formula; space group; case; method; volume per atom [Å³ per atom]
Cu2CdSnS3Se; Cc; -; GGA-PBEsol; 22
Ba3Mg2Cu2Bi4; P-3m1; -1% biaxial strain in the (0001) plane; r2SCAN meta-GGA; 32